First-principles data

Crystal  Space group  Method  V/N [Å^3/atom]
AlGaO5Pt  P-1  DFT-r2SCAN  11
BiIrO6Sc  P212121  r2SCAN+rVV10  12
SrCaAgF5  P21/c  DFT-r2SCAN  14
O6S2Sr4  P1  DFT-r2SCAN  18
CrMn3TiZr  P63mc  DFT-r2SCAN  15
Bi2KO12Os2ScTi  R3  DFT-HSE06  13
Al2GaMoTe6  P1  r2SCAN+rVV10  30
CoFe3  P4/mmm  DFT-r2SCAN  11
Cu20Zn3Be7O40  I-4m2  DFT-r2SCAN  9
CoIr2S5  C2/c  r2SCAN+rVV10  16
Fe4KMnO8  P21/c  r2SCAN+U  12
C4MoRe4W  P-6m2  DFT-r2SCAN  11
BiCuFO2  P4mm  DFT-r2SCAN  14
FeMg2W  F-43m  DFT-r2SCAN  15
LuAg3Br6  P2/c  r2SCAN+rVV10  28
AlAs2Cu3  Aem2  r2SCAN+rVV10  15